With vdW-DF3-opt1, we obtain for Ga substituting for Si in HfSiC2 (P-4m2) (1 in 8) a substitution energy E_sub of 0.93 eV.